Calculated properties

[r2SCAN+rVV10] K2AuBr4 in P2/m: heat of formation = -1.18 eV/atom
[DFT-PBE] NiAsSe in P213: heat of formation = -0.29 eV/atom
[DFT-r2SCAN] potassium lutetium manganese oxide (K2Lu2MnO5) in P3m1: heat of formation = -2.79 eV/atom
[r2SCAN+rVV10] Cs2OsO4Cl2 in P-4: heat of formation = -1.54 eV/atom